Computed values

crystal & symmetry & case & theory & result \\
\hline
Cu1 F4 Fe1 & Cmmm, #65 & - & DFT (PBE) & volume 12.5 Å³ per atom \\
KScBr4 & Cmmm & +4.5% shear strain between [001] and [100] & DFT (PBE) & computed smallest direct gap 2.396 eV \\
In4Al3GaSe12 & R3 & - & r2SCAN+D3(BJ) & volume 22.8 Å³ per atom \\
ordered In$_{0.5}$Ga$_{0.5}$Sb & P3m1, #156 & at 1 GPa & DFT (PBE) & lowest optical phonon at the zone centre (negative if imaginary) 30.49 cm⁻¹ \\